Computed values

Q: What does DFT-LDA give for Na2VAlO4 in #12 (no spin)?
A: The calculated Eg is 0.00 eV.

Task: estimate the rev-vdW-DF2 result for a freestanding sheet of ZrSnS4 (+1.6% uniaxial strain in its plane, at right angles to a shortest lattice vector).
Answer: E_vac − E_CBM 6.59 eV

Q: What does DFT-LDA give for PtZnAl4 in #97?
A: The lattice parameter along the a axis is 6.126 Å, the unit-cell parameter c is 4.967 Å, the calculated density is 6.564 g/cm³, the average nearest-neighbor distance is 2.584 Å, the shortest bond length from Zn to its first coordination sphere is 2.483 Å and the maximum first-shell Zn–neighbour separation r_max is 2.634 Å.

Q: What does PBE+D3(BJ) give for Cd3S2Se in #156 (-3% biaxial strain in the (10-10) plane, other dimensions held)?
A: The calculated lowest direct band-gap energy E_dir is 1.135 eV.